Calculated properties

When double perovskite Ba₂NiWO₆ is calculated with r2SCAN+U, the phonon mean free path at 50% cumulative lattice thermal conductivity at room temperature (BTE, r2SCAN+U) is 26.8 nm and the four-phonon contribution to the total scattering rate of heat-carrying phonons at room temperature (BTE, r2SCAN+U) is 6.6 %.
We ran r2SCAN+U on 9R-BaMnO₃ [R-3m] and found that its phonon mean free path at 50% cumulative lattice thermal conductivity at room temperature (BTE, r2SCAN+U) is 37.2 nm and its four-phonon contribution to the total scattering rate of heat-carrying phonons at room temperature (BTE, r2SCAN+U) is 5.7 %.
We ran r2SCAN+U on Y₂CrSbO₇ [Imma] and found that its phonon mean free path at 50% cumulative lattice thermal conductivity at room temperature (BTE, r2SCAN+U) is 29.4 nm, its four-phonon contribution to the total scattering rate of heat-carrying phonons at room temperature (BTE, r2SCAN+U) is 17.7 % and its r2SCAN+U isotope effect P = κ_pure/κ_nat − 1 on the lattice thermal conductivity at room temperature is 0.09 %.
We ran r2SCAN+U on orthorhombic Ni₃(AsO₄)₂ and found that its phonon mean free path at 50% cumulative lattice thermal conductivity at room temperature (BTE, r2SCAN+U) is 80.4 nm, its four-phonon contribution to the total scattering rate of heat-carrying phonons at room temperature (BTE, r2SCAN+U) is 2.7 % and its r2SCAN+U isotope effect P = κ_pure/κ_nat − 1 on the lattice thermal conductivity at room temperature is 0.98 %.
We ran r2SCAN+U on Ni₇(PO₄)₆ [P-1] and found that its phonon mean free path at 50% cumulative lattice thermal conductivity at room temperature (BTE, r2SCAN+U) is 15.7 nm and its four-phonon contribution to the total scattering rate of heat-carrying phonons at room temperature (BTE, r2SCAN+U) is 10.9 %.
When Na₄Ni₅O₁₀ [P-1] is calculated with r2SCAN+U, the phonon mean free path at 50% cumulative lattice thermal conductivity at room temperature (BTE, r2SCAN+U) is 24.4 nm and the four-phonon contribution to the total scattering rate of heat-carrying phonons at room temperature (BTE, r2SCAN+U) is 4.1 %.
When MgVO₃ [Cmcm] is calculated with r2SCAN+U, the phonon mean free path at 50% cumulative lattice thermal conductivity at room temperature (BTE, r2SCAN+U) is 66.2 nm, the four-phonon contribution to the total scattering rate of heat-carrying phonons at room temperature (BTE, r2SCAN+U) is 21.9 % and the r2SCAN+U isotope effect P = κ_pure/κ_nat − 1 on the lattice thermal conductivity at room temperature is 0.62 %.
When PrCrTeO₆ [P-31c] is calculated with r2SCAN+U, the phonon mean free path at 50% cumulative lattice thermal conductivity at room temperature (BTE, r2SCAN+U) is 22.6 nm and the four-phonon contribution to the total scattering rate of heat-carrying phonons at room temperature (BTE, r2SCAN+U) is 4.3 %.
When MnSiO₃ [P2₁/c] is calculated with r2SCAN+U, the phonon mean free path at 50% cumulative lattice thermal conductivity at room temperature (BTE, r2SCAN+U) is 17.5 nm and the four-phonon contribution to the total scattering rate of heat-carrying phonons at room temperature (BTE, r2SCAN+U) is 11.0 %.
We ran r2SCAN+U on CrVO₃ [R3c] and found that its phonon mean free path at 50% cumulative lattice thermal conductivity at room temperature (BTE, r2SCAN+U) is 62.7 nm and its four-phonon contribution to the total scattering rate of heat-carrying phonons at room temperature (BTE, r2SCAN+U) is 2.1 %.
When double perovskite Sr₂MnMoO₆ [P2₁/c] is calculated with r2SCAN+U, the phonon mean free path at 50% cumulative lattice thermal conductivity at room temperature (BTE, r2SCAN+U) is 20.8 nm and the four-phonon contribution to the total scattering rate of heat-carrying phonons at room temperature (BTE, r2SCAN+U) is 11.9 %.
We ran r2SCAN+U on Zr₂MoO₆ [P-1] and found that its phonon mean free path at 50% cumulative lattice thermal conductivity at room temperature (BTE, r2SCAN+U) is 52.1 nm, its four-phonon contribution to the total scattering rate of heat-carrying phonons at room temperature (BTE, r2SCAN+U) is 2.0 % and its r2SCAN+U isotope effect P = κ_pure/κ_nat − 1 on the lattice thermal conductivity at room temperature is 2.2 %.
We ran r2SCAN+U on Li₄Zn(AsO₄)₂ [P2₁/c] and found that its phonon mean free path at 50% cumulative lattice thermal conductivity at room temperature (BTE, r2SCAN+U) is 98.7 nm and its four-phonon contribution to the total scattering rate of heat-carrying phonons at room temperature (BTE, r2SCAN+U) is 6.0 %.
We ran r2SCAN+U on NiMn₂V₃(PO₄)₆ [R3] and found that its phonon mean free path at 50% cumulative lattice thermal conductivity at room temperature (BTE, r2SCAN+U) is 37.6 nm and its four-phonon contribution to the total scattering rate of heat-carrying phonons at room temperature (BTE, r2SCAN+U) is 11.5 %.
When BaSrFe₄O₈ [P-31m] is calculated with r2SCAN+U, the phonon mean free path at 50% cumulative lattice thermal conductivity at room temperature (BTE, r2SCAN+U) is 7.7 nm and the four-phonon contribution to the total scattering rate of heat-carrying phonons at room temperature (BTE, r2SCAN+U) is 22.7 %.
We ran r2SCAN+U on wolframite-type MnMoO₄ and found that its phonon mean free path at 50% cumulative lattice thermal conductivity at room temperature (BTE, r2SCAN+U) is 11.5 nm, its four-phonon contribution to the total scattering rate of heat-carrying phonons at room temperature (BTE, r2SCAN+U) is 6.0 % and its r2SCAN+U isotope effect P = κ_pure/κ_nat − 1 on the lattice thermal conductivity at room temperature is 0.6 %.